- SrPbHf2Si6O18 (space group P312, trigonal): PBEsol harmonic average of the effective mass of holes over crystal directions 1.929 m_e, excess enthalpy over a mechanical mixture of P-6c2 PbHfSi3O9 and P-6c2 SrHfSi3O9 -0.120 meV/atom
- SnPbSi3Ge5 (space group P1, triclinic): PBEsol (remark: doubtful: the gap is so narrow that the bands may be inverted) harmonic average of the effective mass of holes over crystal directions 0.057 m_e